Calculated properties

BaMgTe2 (barium magnesium telluride) (space group R3m) by SCAN => E_form -1.38 eV atom⁻¹
InGa5BAs7 (space group R3m) by DFT-PBEsol => E_form -0.14 eV atom⁻¹
NbPd4 (space group I4/m) by DFT (LDA) (remark: doubtful: it includes the strain energy of another functional's geometry) => E_form -0.37 eV atom⁻¹
Sn2CrMoS8 (space group P3m1) by r2SCAN+rVV10 (remark: not the ground state) => E_form -0.50 eV atom⁻¹
Ba4MgZn3Al2 intermetallic (space group Cm) by DFT-r2SCAN => E_form -0.20 eV atom⁻¹
TaAu2 intermetallic (space group P6/mmm) by DFT-HSE06 => E_form -0.05 eV atom⁻¹
Mg5N2Sb2Sr (space group I4/mmm) by PET-OMAD-S (machine-learned potential) => E_form -0.69 eV atom⁻¹
Cr3Fe3Ir2N2 (space group Fmmm) by rev-vdW-DF2 (remark: doubtful: it includes the strain energy of another functional's geometry) => E_form -0.18 eV atom⁻¹
Sc2ZnTiO6 (scandium zinc titanium oxide) (space group R-3) by DFT-r2SCAN => E_form -3.16 eV atom⁻¹
FI3K2V (space group Immm) by AM05 => E_form -1.52 eV atom⁻¹
AlO3Si (space group P-31m) by DFT-r2SCAN => E_form -2.94 eV atom⁻¹
TaNi2 intermetallic (space group P6/mmm) by LAK => E_form -0.04 eV atom⁻¹
MgBePb2As4 (space group I-4) by PET-OMAD-S (machine-learned potential) => E_form -0.02 eV atom⁻¹
Cu5In intermetallic (space group C2/m) by DFT-r2SCAN => E_form 0.03 eV atom⁻¹
MgAu2SnSSe3 (space group Cm) by PET-OMat-S (machine-learned potential) => E_form -0.39 eV atom⁻¹
Pb4S3Se2Sn (space group Imm2) by DFT (LDA) (remark: doubtful: it includes the strain energy of another functional's geometry) => E_form -0.53 eV atom⁻¹
AgNaCu2Se2 (space group P-3m1) by LAK (remark: doubtful: it includes the strain energy of another functional's geometry) => E_form -0.44 eV atom⁻¹
HfTiSi (hafnium titanium silicide) (space group I4/mmm) by DFT-PBEsol => E_form -0.78 eV atom⁻¹
CaScSe2 (calcium scandium selenide) (space group P4/mmm) by DFT-PBEsol => E_form -1.79 eV atom⁻¹
In2PtAg intermetallic (space group P4/mmm) by DFT (LDA) (remark: doubtful: it includes the strain energy of another functional's geometry) => E_form -0.18 eV atom⁻¹
HgMg3Se3Te (space group R3m) by LAK => E_form -0.98 eV atom⁻¹
CaCd3Zn intermetallic (space group I4mm) by DFT-r2SCAN => E_form -0.22 eV atom⁻¹
Cu2InGaO4 (space group C2/m) by DFT-PBEsol => E_form -1.27 eV atom⁻¹
Lu2TaNbSe8 (lutetium tantalum niobium selenide) (space group C2) by r2SCAN+SOC (remark: doubtful: it includes the strain energy of another functional's geometry) => E_form -1.23 eV atom⁻¹
As3In6NP2 (space group P3m1) by PET-OMAD-S (machine-learned potential) => E_form -0.06 eV atom⁻¹
Hg3S2Se (space group Imm2) by DFT (LDA) => E_form -0.25 eV atom⁻¹
BrCl2Cs (space group R-3m) by DFT-PBEsol => E_form -1.21 eV atom⁻¹
MgZrCuAg (space group F-43m) by r2SCAN+SOC => E_form -0.13 eV atom⁻¹
TiNb2Au9 intermetallic (space group P-3m1) by TM (remark: doubtful: it includes the strain energy of another functional's geometry) => E_form 0.16 eV atom⁻¹
Mg2CdN2 (magnesium cadmium nitride) (space group I4/mmm) by DFT-r2SCAN => E_form -0.41 eV atom⁻¹
InAg3 (space group Pmmm) by optB88-vdW (remark: doubtful: it includes the strain energy of another functional's geometry) => E_form 0.00 eV atom⁻¹
H4K4STe3 (space group P1) by PET-MAD-S 1.6+D3(BJ) (machine-learned potential) => E_form -0.69 eV atom⁻¹